## sodium-doped SnSe with a dopant concentration of 10^19.6 cm⁻³, grown at 550 °C with anion share 1 and a hydrogen partial pressure of 10^0 bar
VASP (PBEsol) results
base-10 logarithm of the hole concentration per cm³: 20.24
decimal logarithm of the compensation charge density in cm⁻³: 14.71
log₁₀ solid solubility (cm⁻³): 20.70
chemical potential excess over saturation: -0.339 eV

## RhPtGa3 (P3m1)
r²SCAN results
heat of formation: -0.62 eV/atom

## SnBaS3 (No. 62)
HSE06 results
calculated direct band gap: 1.94 eV

## CdI2 (No. 14)
r2SCAN+rVV10 results
calculated density: 4.95 g/cc
signed distance to the hull of all other phases (positive above): 46 meV atom⁻¹
cohesive energy (E_coh): 2.08 eV/atom
experimental value: CdI2 (hexagonal): density = 5.64 g/cm³ (298 K); CdI2 (phase not stated): cohesive energy = 1.77 eV per atom

## GaN doped to 10^18 cm⁻³ with zinc and grown at 1050 °C with the anion chemical potential a fraction 0 of the way from the anion-poor to the anion-rich limit
Our DFT code (r2SCAN) results
electron chemical potential at 300 K: 0.220 eV

## hexagonal Eu2O3
r²SCAN results
heat of formation: -3.11 eV/atom
experimental value: Eu2O3 (Ia-3): formation enthalpy = -1651.4 kJ/mol (298 K)

## ReW3GeAs5 (No. 8)
PBEsol results
calculated density: 11.68 g/cc
DOS at the Fermi level: 0.22 per eV per atom

## B3 ZnO
HSE06 results
calculated direct band gap: 2.40 eV
experimental value: band gap = 3.27 eV (zinc blende)